DFT results

According to r2SCAN, Be on Si's site next to Cl on C's site in 4H-SiC in P63mc (4H polytype, charge -1, on the Si site with 4 C at 1.88 to 1.89 Å and the C site with 4 Si at 1.88 to 1.90 Å) has a Bader charge of C (mean over 3 atoms 2.3 Å from the defect's centre) of -2.77 e, a Bader charge of Si (mean over 2 atoms 2.8 Å from the defect's centre) of 2.72 e, a Bader charge of Si (mean over 5 atoms 3.1 Å from the defect's centre) of 2.74 e, a Bader charge of Si (one atom 3.2 Å from the defect's centre) of 1.90 e and a Bader charge of Si (mean over 3 atoms 3.7 Å from the defect's centre) of 2.74 e. At the r2SCAN on r2SCAN+rVV10 geometries level, a C atom (in C4F5; bonded to 2 F and C; C-F 1.30 to 1.31 Å, C-C 1.34 Å) of reacted hexafluorobutadiene (split into C4F5 (on Si) and F (on Si)) on Si(100)-(2×1), with one F on each dimer atom (coverage 0.85 per nm²) (remark: other products may be lower; less sure, as electrons probably drifted into a level that the hole pulls down) shows a Bader charge of C (with the core hole, counting its charge) of 0.29 e and an adsorbate's gain of Bader electrons with the core hole (which overstates the charge transfer) of 0.25.